| crystal | space group | method | K0 [GPa] |
|---|---|---|---|
| Zr4N5 | C2/m, monoclinic | DFT-r2SCAN | 217 |
| Cu2ZnSnTeSe3 | Cm, monoclinic | r²SCAN+rVV10 | 64 |
| Ta3Si | Cmcm, orthorhombic | DFT-r2SCAN | 216 |
| GdHf16(PN4)(CN2)9N14 | P3, trigonal | DFT-r2SCAN | 173 |
| Ta11O2 | P1 | DFT-r2SCAN | 226 |
| Sr2MgHfO5 | Ima2, orthorhombic | DFT-r2SCAN | 119 |
| tetragonal YOCl | P4/nmm | r²SCAN+rVV10 | 88 |
| MgGa2SnN4 | I-4, tetragonal | DFT-r2SCAN | 164 |
| RhPdIn2 | Fm-3m | r²SCAN+rVV10 | 160 |
| LiAgAl6 | Fm-3m | DFT-r2SCAN | 83 |
| Na12V4O15(O2) | P1, triclinic | DFT-r2SCAN | 44 |
| 3R-AgInO2 | - | DFT-r2SCAN | 127 |
| CaMgSi | P4/nmm, tetragonal | DFT-r2SCAN | 52 |
| WTeS | Cm, monoclinic | r²SCAN+rVV10 | 45 |
| TaW17TcS35 | Cm, monoclinic | r²SCAN+rVV10 | 63 |
| KNiH9C2O10 | P-1, triclinic | r²SCAN+U | 39 |